{"formula": "silver metaborate", "sg": "Cc", "xc": "GW (G₀W₀@r²SCAN)", "computed electronic band gap [eV]": 3.24}
{"formula": "ZrSn2S3Se3", "sg": "P3m1", "case": "-1% (0001) biaxial strain", "xc": "DD-r²SCANH", "computed electronic band gap [eV]": 1.32}
{"formula": "AlNbO4", "sg": "F-43m", "xc": "B1WC", "computed electronic band gap [eV]": 6.58}
{"formula": "InGaSbN", "sg": "P4/nmm", "xc": "HSE06 hybrid DFT", "computed electronic band gap [eV]": 0.00}